We ran HSE06@PBE on the HfSnS4 (100) surface (space group #4) (6.2 Å thick) and found that its conduction band minimum below the vacuum level is 4.81 eV. We ran HSE06@PBE on the wurtzite zinc sulfide (10-10) surface (13.1 Å thick) and found that its conduction band minimum below the vacuum level is 3.30 eV. Measurements on ZnS (phase not stated) find an electron affinity of 4 eV. When a neutral N vacancy in TiMoN (space group #156) (supercell of 27 atoms) is calculated with r²SCAN, the average outward breathing displacement of the defect's nearest neighbours is 0.068 Å and the largest displacement of a host atom is 0.081 Å. We ran revTPSS on a neutral Ca vacancy in C15 CaAl2 (supercell of 24 atoms) and found that its density of electronic states g(E) within roughly 0.4 eV on either side of the Fermi level is 0.538 states/eV per atom.